DFT results

crystal; case; theory; remark; r(Ni···N) of the scissile bond in the transition structure [angstrom]; ν_imag of the transition state (magnitude, slab frozen) [cm-1]; total net Bader charge of the adsorbed species in the TS geometry [e]; change in forward activation energy on including zero-point energy [eV]
reaction NiCp(NO)* → Ni(Cp)* + NO* on Al/Ni-terminated NiAl(110) precovered with 10.7 H per nm²; 0.94 nm² cell; rev-vdW-DF2; "the barrier may be too high, as the path starts above the reactants' lowest state; the layer rearranges into a higher form than its reference, and a lower one may exist"; 2.74; 107; -2.01; -0.05